First-principles data

Calculations on an AgGeSiP₃(010) slab [Cm, #8] (5.6 Å thick film) with WC yield a work function of 5.21 eV.

Calculations on an AlAg₆(0001) slab [R3̄, #148] (9.3 Å thick film) with LDA yield a work function of 4.80 eV.